Calculated properties

With HSE06, we obtain for an Al-on-Ge substitution in ScGe (C2/c) (1 of 14 replaced) a density of states N(E) averaged over approximately EF ± 0.4 eV of 0.392 states/eV per atom.
With LDA, we obtain for a Na-on-Ge substitution in MnCo2Ge (Fm-3m) (Na doping level: 25%) a density of states N(E) averaged over approximately EF ± 0.4 eV of 0.686 states/eV per atom, a spin polarization around the Fermi energy of 48.81 %, a net spin magnetic moment per cell of 17.24 μ_B and a largest atomic spin magnetic moment of 2.815 μ_B.
With B1WC, we obtain for Sr3AlO4H (I4/mcm) a calculated max. energy gap near EF of 5.841 eV and a calculated energy gap between occupied and unoccupied states of 5.841 eV.
Calculations on the (11-20) face of Ga3B2P3Sb2 (R3m) (3.8 Å thick film) with r²SCAN yield a surface energy per unit area of 0.39 J m⁻².
With r2SCAN+rVV10, we obtain for a 2D form of MgGeO3 (P21/m) (1 monolayer) an electron affinity of 3.77 eV.
Calculations on an Ir-on-Co substitution (site 1 of 3) in RhCo7 (P-6m2) (1 of 21 replaced) with PBEsol yield a lattice constant a of 5.026 Å, a length of lattice vector c of 4.034 Å, an average of the 12 shortest interatomic distances from the doping site of 2.534 Å and a volume change per atom of 1.356 %.
Calculations on Sb2Te3Se2 (Cm) with rev-vdW-DF2 yield a Hill shear modulus of 8.38 GPa, a modulus of elasticity (Hill average) of 20.95 GPa, a maximum zone-centre vibrational frequency of the computational cell of 193.7 cm⁻¹, a Poisson's ratio νH in the Hill approximation of 0.250, an aggregate compressional wave velocity VP of 2.109 km/s and a polycrystalline transverse sound velocity of 1.218 km/s.
With WC, we obtain for Nb3Ru4Ga (R-3m) a density of states N(E) averaged over approximately EF ± 0.4 eV of 0.892 states/eV per atom.
Calculations on a 2D form of HfSnS4 (Pmc21) (N = 2 layers) with vdW-DF-cx yield a calculated lowest direct band-gap energy E_dir of 0.919 eV.
With rVV10, we obtain for a 2D form of InSbTe2 (P21/m) (N = 2 layers) an E_vac − EF of 4.18 eV.
With HSE06, we obtain for the (1 0 0) face of IrCoNi2Al4 (I4mm) (8.0 Å thick film) a density of states N(E) averaged over approximately EF ± 0.2 eV of 0.306 states/eV per atom.
Calculations on ScZr2Ni2 (P4/mbm) with PBEsol yield a formation enthalpy of -0.38 eV per atom.
Calculations on a neutral Ta vacancy (next to 7 Ru and 5 Si) in TaRuSi (P21/m) (36 atoms/cell) with r²SCAN yield a mean radial shift ⟨Δr⟩ of the defect's first neighbours (negative if inward) of -0.035 Å and a maximum host-atom displacement of 0.368 Å.
Calculations on the (10-10) face of RbAgF2 (R-3m) (7.1 Å thick film) with HSE03 yield an electron affinity of 2.68 eV.
Calculations on a neutral Sr vacancy in SrAgGe3 (I4mm) (25 atoms/cell) with r²SCAN yield a density of states N(E) averaged over approximately EF ± 0.4 eV of 0.306 states/eV per atom.
With PBEsol, we obtain for Nb2Ru2CN (Imma) a calculated band-gap energy of 0.00 eV.